First-principles data

AlFeLiSi (space group F-43m, No. 216) by r²SCAN -> calculated density 4.10 g/cm³, energy above the lowest-energy combination of other phases 146 meV/atom, cohesive energy per atom 3.76 eV atom⁻¹, total DOS at the Fermi energy 0.57 per eV per atom
CsCuSe3Zr (space group Cmcm, No. 63) by GGA-PBE -> calculated density 5.27 g/cm³, cohesive energy per atom 4.20 eV atom⁻¹
CaB2O4 (calcium metaborate) (space group C2/c, No. 15), no spin by r2SCAN+U -> calculated density 3.19 g/cm³ [experimental value: CaB2O4 (calciborite, Pccn): density 2.87 g/cm³ (single crystal, X-ray density, X-ray diffraction)]
CrHO2Sr (space group Pmma, No. 51) by GGA-PBE -> calculated density 5.07 g/cm³, energy above the lowest-energy combination of other phases 22 meV/atom, cohesive energy per atom 4.65 eV atom⁻¹
As7Ge2La6 (space group R-3, No. 148), no spin by r²SCAN -> calculated density 6.07 g/cm³, cohesive energy per atom 4.80 eV atom⁻¹, total DOS at the Fermi energy 0.41 per eV per atom
Ca(OH)2·H2O (space group Pmc21) by r2SCAN+rVV10 -> calculated density 2.35 g/cm³, energy above the lowest-energy combination of other phases 6 meV/atom, cohesive energy per atom 4.19 eV atom⁻¹
KMnF4 (potassium tetrafluoromanganate(III)) (space group C2/c, No. 15) by r²SCAN -> calculated density 3.18 g/cm³, energy above the lowest-energy combination of other phases 25 meV/atom, cohesive energy per atom 4.25 eV atom⁻¹
AgSnTe2 (space group I4_1/amd, No. 141) by r²SCAN -> calculated density 7.15 g/cm³, energy above the lowest-energy combination of other phases 33 meV/atom, total DOS at the Fermi energy 0.44 per eV per atom